Calculated properties

MACE-MPA-0 (machine-learned potential) gives Pb₃GeO (Pm-3m) a Hill shear modulus of 15.76 GPa, an isotropic Young's modulus in the Voigt–Reuss–Hill (VRH) scheme of 43.98 GPa, an elastic modulus C11 of 106.8 GPa, an elastic modulus C12 of 52.02 GPa, an elastic modulus C44 of 10.70 GPa and an isotropic Poisson ratio (VRH) of 0.396.
PET-OMat-S (machine-learned potential) gives Re₃Si₂Te₆ (P-31c) a Hill shear modulus of 30.79 GPa, an isotropic Young's modulus in the Voigt–Reuss–Hill (VRH) scheme of 81.90 GPa, an elastic modulus C11 of 119.6 GPa, an elastic modulus C12 of 72.21 GPa, an elastic modulus C13 of 64.78 GPa and an elastic modulus C33 of 90.91 GPa.
MACE-MPA-0 (machine-learned potential) gives PtNi3Ge2Si2 (Pm) a Hill shear modulus of 63.89 GPa, an isotropic Young's modulus in the Voigt–Reuss–Hill (VRH) scheme of 167.5 GPa, an isotropic Poisson ratio (VRH) of 0.311, a longitudinal wave velocity of the polycrystalline aggregate of 5.176 km s⁻¹, a S-wave velocity of the polycrystalline material of 2.713 km s⁻¹ and a Debye temperature (elastic) of 377.6 K.
r²SCAN predicts that In₄AsSb₃ (I-42m) has a Hill shear modulus of 23.66 GPa, an isotropic Young's modulus in the Voigt–Reuss–Hill (VRH) scheme of 60.65 GPa, an elastic modulus C11 of 67.51 GPa, an elastic modulus C12 of 35.76 GPa, an elastic modulus C13 of 35.86 GPa and an elastic modulus C33 of 67.19 GPa.
PET-OMat-S (machine-learned potential) predicts that NaCrTe₂ (P-3m1) has a Hill shear modulus of 21.10 GPa, an isotropic Young's modulus in the Voigt–Reuss–Hill (VRH) scheme of 53.11 GPa, an elastic modulus C11 of 72.00 GPa, an elastic modulus C12 of 21.43 GPa, an elastic modulus C13 of 22.46 GPa and an elastic modulus C33 of 55.21 GPa.
HSE06 predicts that Mg₂SnTe₃ (P-3m1) has a Hill shear modulus of 27.66 GPa, an isotropic Young's modulus in the Voigt–Reuss–Hill (VRH) scheme of 69.67 GPa, an elastic modulus C11 of 82.49 GPa, an elastic modulus C12 of 29.16 GPa, an elastic modulus C13 of 32.73 GPa and an elastic modulus C33 of 80.56 GPa.
PET-OMAD-S (machine-learned potential) predicts that TiTa₂Mo₄ (C2/m) has a Hill shear modulus of 65.27 GPa, an isotropic Young's modulus in the Voigt–Reuss–Hill (VRH) scheme of 176.9 GPa, an isotropic Poisson ratio (VRH) of 0.355, a longitudinal wave velocity of the polycrystalline aggregate of 4.967 km s⁻¹, a S-wave velocity of the polycrystalline material of 2.355 km s⁻¹ and a Debye temperature (elastic) of 313.1 K.
PET-OMat-S (machine-learned potential) gives NbRu2RhAl2 (P4mm) a Hill shear modulus of 84.22 GPa, an isotropic Young's modulus in the Voigt–Reuss–Hill (VRH) scheme of 221.2 GPa, an elastic modulus C11 of 275.1 GPa, an elastic modulus C12 of 136.9 GPa, an elastic modulus C13 of 162.1 GPa and an elastic modulus C33 of 315.4 GPa.
r²SCAN predicts that PbHg2STe2 (P3m1) has a Hill shear modulus of 11.20 GPa, an isotropic Young's modulus in the Voigt–Reuss–Hill (VRH) scheme of 29.72 GPa, an elastic modulus C11 of 62.70 GPa, an elastic modulus C12 of 40.85 GPa, an elastic modulus C13 of 10.85 GPa and an elastic modulus C33 of 34.04 GPa.
SevenNet-0+D3(BJ) (machine-learned potential) predicts that HfSi5N8 (F-43m) has a Hill shear modulus of 105.0 GPa, an isotropic Young's modulus in the Voigt–Reuss–Hill (VRH) scheme of 283.7 GPa, an elastic modulus C11 of 405.4 GPa, an elastic modulus C12 of 274.8 GPa, an elastic modulus C44 of 144.3 GPa and an isotropic Poisson ratio (VRH) of 0.351.
MACE-MPA-0 (machine-learned potential) predicts that CrMnAs2 (Pmn21) has a Hill shear modulus of 66.34 GPa, an isotropic Young's modulus in the Voigt–Reuss–Hill (VRH) scheme of 147.6 GPa, an isotropic Poisson ratio (VRH) of 0.112, a longitudinal wave velocity of the polycrystalline aggregate of 4.641 km s⁻¹, a S-wave velocity of the polycrystalline material of 3.068 km s⁻¹ and a Debye temperature (elastic) of 404.2 K.
PET-OMat-S (machine-learned potential) gives Li₂SrGeS₃Se (Cm) a Hill shear modulus of 21.45 GPa, an isotropic Young's modulus in the Voigt–Reuss–Hill (VRH) scheme of 54.32 GPa, an isotropic Poisson ratio (VRH) of 0.266, a longitudinal wave velocity of the polycrystalline aggregate of 4.544 km s⁻¹, a S-wave velocity of the polycrystalline material of 2.566 km s⁻¹ and a Debye temperature (elastic) of 302.1 K.